* monoclinic BiSb₃SeTe₅(010) slab (No. 8), 8.5 Å film: DFT-PBEsol average nearest-neighbor distance 2.766 Å, vertical distance between the film's topmost and bottommost nuclei 8.860 Å, separation of the closest pair of atoms 2.559 Å
* In2Ga2AlP5 (R3m), (11-20) surface, 8.0 Å film: DFT-PBE average nearest-neighbor distance 2.412 Å, vertical distance between the film's topmost and bottommost nuclei 6.946 Å, separation of the closest pair of atoms 2.338 Å